* Heusler MnCo₂Si, (110) surface, 7.9 Å slab: GGA-PBEsol calculated band gap 0.00 eV [experiment: bulk MnCo2Si (full-Heusler, Fm-3m): band gap 0 eV (metallic, no gap)]
* wurtzite zinc monosulfide, (112̄0) surface, 7.7 Å slab: r²SCAN+rVV10 calculated band gap 3.24 eV [experiment: bulk ZnS (2H, P63mc): band gap 3.91 eV (2 K, gap at Gamma)]